Computed values

compound & system & theory & remark & result \\
\hline
amorphous In-Ga-Zn oxide (In:Ga:Zn = 2:3:1) & O atom (bonded to 3 In and 1 Ga at 1.95 to 2.32 Å), defect-free, quenched sample 4 & HSE06 on r2SCAN geometries & such values missed their lab check; a learned potential made the glass; the sign means little, as η is near 1 & quadrupole coupling C_Q of ¹⁷O -3.44 MHz \\
amorphous GaZnO_x (Ga/Zn = 1/2) & O atom (bonded to 1 Ga and 2 Zn; 2.97 Å from the defect) at interstitial H (charge -1; as H on metal; nearest metals Zn at 1.6 Å, Zn at 1.6 Å, Ga at 3.0 Å, Zn at 3.5 Å and Zn at 3.6 Å) & LAK on r2SCAN geometries & such values missed their lab check; a learned potential made the glass; usually not the lowest form at this charge; includes a lasting rearrangement of the glass & quadrupole coupling C_Q of ¹⁷O 3.96 MHz \\
amorphous InZnO_x (In/Zn = 5/1) & O atom (bonded to 3 In at 2.04 to 2.09 Å), pristine structure from quench run 5 & DFT (r2SCAN) & such values missed their lab check; a learned potential made the glass & quadrupole coupling C_Q of ¹⁷O 5.16 MHz; field-gradient asymmetry η 0.17 \\
amorphous GaZnO_x (Ga/Zn = 2/1) & O atom (bonded to 1 Ga and 2 Zn; to 1 Ga and 3 Zn without the defect; 2.84 Å from the defect) at an O vacancy holding one H (charge +1; as H on metal; the missing O was bonded to 2 Ga and 1 Zn; nearest metals Zn at 1.7 Å, Ga at 1.8 Å, Ga at 3.1 Å, Ga at 3.3 Å and Ga at 3.3 Å) & LAK on r2SCAN geometries & such values missed their lab check; a learned potential made the glass & quadrupole coupling C_Q of ¹⁷O 3.98 MHz \\
amorphous Ga$_2$O$_3$ (a-Ga$_2$O$_3$) & O atom (of a hydroxyl; neighbours Ga at 1.96 Å (which has 5 O), Ga at 1.97 Å (6 O), Ga at 2.33 Å (5 O); H at 0.966 Å; 0.97 Å from the defect) at interstitial H (charge -1; as a hydroxyl; nearest metals Ga at 2.5 Å, Ga at 2.6 Å, Ga at 2.9 Å, Ga at 3.2 Å and Ga at 3.2 Å) & LAK on r2SCAN geometries & such values missed their lab check; a learned potential made the glass; it may ionize in a larger cell; metals trap two of the electrons & quadrupole coupling C_Q of ¹⁷O -7.32 MHz; field-gradient asymmetry η 0.61 \\
amorphous In-Ga oxide (In:Ga = 1:2) & O atom (bonded to 2 In and 1 Ga at 1.83 to 2.22 Å), defect-free, quenched sample 3 & DFT (r2SCAN) & such values missed their lab check; a learned potential made the glass & quadrupole coupling C_Q of ¹⁷O 5.41 MHz; field-gradient asymmetry η 0.38 \\
amorphous In-Ga-Zn oxide (In:Ga:Zn = 3:2:1) & O atom (bonded to 2 In and 1 Ga; to 3 In and 1 Ga without the defect; 3.45 Å from the defect) at interstitial H (charge -1; as H on metal; nearest metals In at 1.8 Å, Zn at 2.1 Å, Ga at 2.7 Å, Zn at 3.1 Å and Ga at 3.5 Å) & DFT (r2SCAN) & such values missed their lab check; a learned potential made the glass; usually not the lowest form at this charge; the sign means little, as η is near 1 & quadrupole coupling C_Q of ¹⁷O 3.28 MHz; field-gradient asymmetry η 0.92 \\
amorphous InGaZnO_x (In/Ga/Zn molar ratio 3/1/1) & O atom (bonded to 3 In and 1 Zn; 3.30 Å from the defect) at interstitial H (charge -1; as a hydroxyl; nearest metals In at 2.7 Å, In at 2.7 Å, In at 2.7 Å, In at 2.8 Å and Ga at 3.1 Å) & DFT (r2SCAN) & such values missed their lab check; a learned potential made the glass; metals trap two of the electrons, and in HSE06 such forms are almost never as stable as charge +1; includes a lasting rearrangement of the glass & quadrupole coupling C_Q of ¹⁷O -1.55 MHz; field-gradient asymmetry η 0.39 \\
amorphous In-Ga oxide (In:Ga = 2:1) & O atom (bonded to 3 In; 3.43 Å from the defect) at an O vacancy (charge 0; the missing O was bonded to 4 In; nearest metals In at 1.7 Å, In at 1.9 Å, In at 2.3 Å, In at 2.4 Å and Ga at 3.5 Å) & LAK on r2SCAN geometries & such values missed their lab check; a learned potential made the glass; it may ionize in a larger cell & quadrupole coupling C_Q of ¹⁷O 2.43 MHz \\
amorphous InGaO_x (In/Ga = 1/5) & O atom (bonded to 1 In and 3 Ga; 2.82 Å from the defect) at an O vacancy holding one H (charge +1; as H on metal; the missing O was bonded to 3 Ga; nearest metals Ga at 2.0 Å, Ga at 2.1 Å, Ga at 2.2 Å, In at 3.5 Å and In at 3.7 Å) & DFT (r2SCAN) & such values missed their lab check; a learned potential made the glass; the sign means little, as η is near 1 & quadrupole coupling C_Q of ¹⁷O -2.62 MHz; field-gradient asymmetry η 0.94 \\
amorphous InGaO_x (In/Ga = 1/1) & O atom (bonded to 1 In and 1 Ga; to 1 In and 2 Ga without the defect; 2.92 Å from the defect) at an O vacancy holding two H (charge +2; as one H on metal and a hydroxyl; the missing O was bonded to 2 In and 1 Ga; nearest metals Ga at 1.8 Å, In at 2.3 Å, In at 2.9 Å, In at 3.7 Å and Ga at 3.7 Å) & HSE06 on r2SCAN geometries & such values missed their lab check; a learned potential made the glass & quadrupole coupling C_Q of ¹⁷O -5.66 MHz \\
amorphous In-Ga-Zn oxide (In:Ga:Zn = 2:1:3) & O atom (bonded to 1 In and 4 Zn; 3.13 Å from the defect) at an O vacancy (charge +2; the missing O was bonded to 2 In and 1 Zn; nearest metals Zn at 2.4 Å, Zn at 2.6 Å, In at 2.7 Å, In at 3.0 Å and In at 3.1 Å) & HSE06 on r2SCAN geometries & such values missed their lab check; a learned potential made the glass & quadrupole coupling C_Q of ¹⁷O -1.94 MHz \\
amorphous InGaZnO_x (In/Ga/Zn molar ratio 4/1/1) & O atom (of a hydroxyl; neighbours In at 2.28 Å (which has 6 O), In at 2.41 Å (6 O), In at 2.48 Å (6 O); H at 0.965 Å; 0.97 Å from the defect) at interstitial H (charge +1; as a hydroxyl; nearest metals In at 2.7 Å, Zn at 2.7 Å, Zn at 2.8 Å, In at 2.8 Å and In at 2.9 Å) & DFT (r2SCAN) & such values missed their lab check; a learned potential made the glass & quadrupole coupling C_Q of ¹⁷O -6.75 MHz; field-gradient asymmetry η 0.49 \\
amorphous InGaZnO_x (In/Ga/Zn molar ratio 5/1/3) & O atom (bonded to 2 In and 2 Zn at 1.92 to 2.20 Å), pristine structure from quench run 5 & HSE06 on r2SCAN geometries & such values missed their lab check; a learned potential made the glass & quadrupole coupling C_Q of ¹⁷O 2.29 MHz \\
amorphous InZnO_x (In/Zn = 1/1) & O atom (bonded to 2 In and 2 Zn; 2.83 Å from the defect) at an O vacancy holding one H (charge +1; as H on metal; the missing O was bonded to 1 In and 2 Zn; nearest metals Zn at 1.8 Å, Zn at 1.9 Å, In at 2.4 Å, In at 3.4 Å and Zn at 3.5 Å) & HSE06 on r2SCAN geometries & such values missed their lab check; a learned potential made the glass & quadrupole coupling C_Q of ¹⁷O -2.31 MHz \\
amorphous InGaO_x (In/Ga = 3/1) & O atom (bonded to 2 In and 1 Ga at 1.96 to 2.13 Å), pristine structure from quench run 8 & HSE06 on r2SCAN geometries & such values missed their lab check; a learned potential made the glass & quadrupole coupling C_Q of ¹⁷O 5.09 MHz \\
amorphous GaZnO_x (Ga/Zn = 1/5) & O atom (bonded to 1 Ga and 2 Zn; 2.98 Å from the defect) at an O vacancy with one H 2.8 Å away (charge -1; as H on metal; the missing O was bonded to 1 Ga and 2 Zn; the metals nearest to the vacant site are Zn at 1.5 Å, Ga at 1.6 Å, Zn at 1.9 Å, Zn at 3.2 Å and Zn at 3.5 Å) & LAK on r2SCAN geometries & such values missed their lab check; a learned potential made the glass; metals trap two of the electrons, and in HSE06 such forms are almost never as stable as charge +1 & quadrupole coupling C_Q of ¹⁷O 4.33 MHz \\
amorphous In-Ga-Zn oxide (In:Ga:Zn = 1:4:1) & O atom (bonded to 3 Ga at 1.86 to 1.99 Å), defect-free, quenched sample 5 & HSE06 on r2SCAN geometries & such values missed their lab check; a learned potential made the glass & quadrupole coupling C_Q of ¹⁷O 5.69 MHz \\
amorphous InGaZnO$_4$ generated with a cooling rate of 270 K/ps & O atom (bonded to 2 In and 2 Zn; 3.50 Å from the defect) at an O vacancy with one H 4.6 Å away (charge +1; as H on metal; the missing O was bonded to 1 In and 3 Zn; the metals nearest to the vacant site are Zn at 1.9 Å, Zn at 2.3 Å, In at 2.6 Å, Zn at 2.9 Å and Ga at 3.2 Å) & DFT (r2SCAN) & such values missed their lab check; a learned potential made the glass; includes a lasting rearrangement of the glass & quadrupole coupling C_Q of ¹⁷O 4.85 MHz; field-gradient asymmetry η 0.72 \\
amorphous In-Ga-Zn oxide (In:Ga:Zn = 1:3:6) & O atom (bonded to 1 Ga and 3 Zn; 3.88 Å from the defect) at an O vacancy holding one H (charge +1; as H on metal; the missing O was bonded to 4 Zn; nearest metals Zn at 1.8 Å, Zn at 2.1 Å, Zn at 2.7 Å, Zn at 2.8 Å and Ga at 3.5 Å) & LAK on r2SCAN geometries & such values missed their lab check; a learned potential made the glass & quadrupole coupling C_Q of ¹⁷O 2.81 MHz \\
amorphous Ga-Zn oxide (Ga:Zn = 1:1) & O atom (bonded to 2 Ga and 2 Zn; to 2 Ga and 1 Zn without the defect; 3.81 Å from the defect) at an O vacancy (charge +2; the missing O was bonded to 1 Ga and 3 Zn; nearest metals Ga at 2.2 Å, Zn at 2.7 Å, Zn at 2.8 Å, Zn at 2.8 Å and Zn at 3.1 Å) & HSE06 on r2SCAN geometries & such values missed their lab check; a learned potential made the glass; includes a lasting rearrangement of the glass; the sign means little, as η is near 1 & quadrupole coupling C_Q of ¹⁷O 5.08 MHz \\
amorphous GaZnO_x (Ga/Zn = 5/1) & O atom (bonded to 3 Ga; 3.42 Å from the defect) at an O vacancy holding one H (charge -1; as H on metal; the missing O was bonded to 3 Ga; nearest metals Ga at 1.8 Å, Ga at 1.8 Å, Ga at 1.9 Å, Zn at 3.6 Å and Ga at 3.6 Å) & DFT (r2SCAN) & such values missed their lab check; a learned potential made the glass; metals trap two of the electrons & quadrupole coupling C_Q of ¹⁷O 5.81 MHz; field-gradient asymmetry η 0.20 \\
amorphous In$_2$O$_3$ (a-In$_2$O$_3$) & O atom (bonded to 4 In; 3.54 Å from the defect) at an O vacancy (charge +2; the missing O was bonded to 3 In; nearest metals In at 2.3 Å, In at 2.4 Å, In at 3.3 Å, In at 3.4 Å and In at 4.0 Å) & DFT (r2SCAN) & such values missed their lab check; a learned potential made the glass; includes a lasting rearrangement of the glass & quadrupole coupling C_Q of ¹⁷O 2.62 MHz; field-gradient asymmetry η 0.40 \\
amorphous InGaZnO_x (In/Ga/Zn molar ratio 10/1/1) & O atom (neighbours In at 2.12 Å (which has 5 O), Ga at 2.12 Å (5 O), In at 2.24 Å (5 O), In at 2.29 Å (6 O); 2.77 Å from the defect) at interstitial H (charge -1; as H on metal; nearest metals In at 1.8 Å, In at 2.6 Å, In at 2.9 Å, In at 3.0 Å and In at 3.1 Å) & LAK on r2SCAN geometries & such values missed their lab check; a learned potential made the glass; the structure isn't a minimum in HSE06; usually not the lowest form at this charge & quadrupole coupling C_Q of ¹⁷O 1.18 MHz; field-gradient asymmetry η 0.40 \\
amorphous In-Zn oxide (In:Zn = 2:1) & O atom (bonded to 3 In and 1 Zn; 3.95 Å from the defect) at interstitial H (charge -1; as H on metal; nearest metals Zn at 1.8 Å, In at 1.9 Å, Zn at 2.3 Å, Zn at 2.9 Å and In at 3.5 Å) & HSE06 on r2SCAN geometries & such values missed their lab check; a learned potential made the glass; usually not the lowest form at this charge & quadrupole coupling C_Q of ¹⁷O -2.49 MHz \\
amorphous In-Ga-Zn oxide (In:Ga:Zn = 1:2:1) & O atom (bonded to 1 In, 1 Ga and 1 Zn; 3.92 Å from the defect) at an O vacancy with one H 3.9 Å away (charge -1; as H on metal; the missing O was bonded to 1 In and 2 Ga; the metals nearest to the vacant site are In at 1.4 Å, Ga at 1.7 Å, Zn at 2.2 Å, Ga at 2.8 Å and Zn at 3.6 Å) & DFT (r2SCAN) & such values missed their lab check; a learned potential made the glass; metals trap two of the electrons, and in HSE06 such forms are almost never as stable as charge +1; the sign means little, as η is near 1 & quadrupole coupling C_Q of ¹⁷O -3.29 MHz; field-gradient asymmetry η 0.91 \\
amorphous InGaZnO_x (In/Ga/Zn molar ratio 1/3/2) & O atom (bonded to 1 Ga and 2 Zn; 3.98 Å from the defect) at an O vacancy holding one H (charge -1; as H on metal; the missing O was bonded to 2 Ga and 1 Zn; nearest metals Ga at 1.5 Å, Ga at 1.6 Å, Zn at 2.0 Å, Ga at 3.5 Å and Zn at 3.5 Å) & HSE06 on r2SCAN geometries & such values missed their lab check; a learned potential made the glass; metals trap two of the electrons, and in HSE06 such forms are almost never as stable as charge +1 & quadrupole coupling C_Q of ¹⁷O -3.33 MHz \\